Computed values

Formula  Space group  Case  Method  Remark  Result
Yb2Eu2Bi2O  I4/mmm  -  r2SCAN  4f levels left out  theoretical energy band gap 0.00 eV
CoNiCu  I4mm  -  PBEsol  -  mean atomic volume 10.7 Å3/atom
FN2Rb2  No. 12  under +1.2% shear between [001] and [010]  r2SCAN  -  mean nearest-neighbor separation 2.152 Å; distance from rubidium to the closest atom in its first coordination shell 2.806 Å; maximum first-shell bond length around rubidium 3.190 Å
CuLa3Se7Sn  No. 173  ε_biax = -1% in the (0001) plane  r2SCAN  -  ΔE vs. the undeformed cell 0.937 meV per atom; average in-plane stress (tensile positive) -0.545 GPa
La4Al2O  I4/mmm  -  LDA  -  mean atomic volume 27.1 Å3/atom
C3La2W2  No. 12  -  HSE06  doubtful: it includes the strain energy of another functional's geometry  ΔHf -0.21 eV per atom
C2FeY2  No. 12  AFM, alternating (100) planes  r2SCAN  doubtful: it includes the strain energy of another functional's geometry  energy difference E − E(FM start) -108.8 meV per Fe atom
cubic perovskite sodium niobium oxide  -  -  HSE06  doubtful  directionally averaged hole effective mass (harmonic mean) 1.500 m₀